Simulation summary

Zr at one N site 0.8 Å deep in the N-terminated ε-TaN(10-11) slab, structural relaxation displaces zirconium from the site by RPBE on rescaled rev-vdW-DF2 geometries (remark: the same calculation in rev-vdW-DF2 missed its lab check on pure metals; reference state: metastable, as a structure with a displaced host atom lies over 1 eV lower) → segregation energy (from the like site 4.8 Å deep, negative if this site is favored) -8.46 eV
cubic AlRu (space group Pm-3m), random substitution of aluminum by tin, c = 6.1/100 per lattice site, or 12% relative to Al sites only, static ions, directional average by PBEsol + Kubo-Greenwood (remark: the extrapolation to zero broadening is over 20% unsure) → residual resistivity 1.9 μΩ cm, residual resistivity per defect concentration 0.31 μΩ cm per % of sites
single C adatom on monolayer WS2 by transition-state theory on rev-vdW-DF2 with r2SCAN+rVV10's prefactor (remark: the same calculation in r2SCAN+rVV10 missed its lab check on barriers; assumes that the spin changes freely along the path) → rate per path of hopping in the easiest direction (25 °C) 15000 s⁻¹, rate per path of hopping in the easiest direction (100 °C) 680000 s⁻¹, rate per path of hopping in the easiest direction (250 °C) 5.2e+07 s⁻¹, rate per path of hopping in the easiest direction (400 °C) 5.8e+08 s⁻¹
gas-phase protolysis Cu(dmap)2 + N2H4 → Cu(NH2NH)(dmap) + Hdmap, Hdmap: 1-dimethylamino-2-propanol, dmap: 1-dimethylamino-2-propoxide by transition-state theory with Eckart tunneling on ωB97M-V//ωB97X-D3(BJ) (remark: this method missed its lab check on rates) → log10 of the rate constant in cm³ molecule⁻¹ s⁻¹ (100 °C, high-pressure limit) -20.6, log10 of the rate constant in cm³ molecule⁻¹ s⁻¹ (200 °C, high-pressure limit) -18.7, log10 of the rate constant in cm³ molecule⁻¹ s⁻¹ (300 °C, high-pressure limit) -17.9, log10 of the rate constant in cm³ molecule⁻¹ s⁻¹ (400 °C, high-pressure limit) -17.4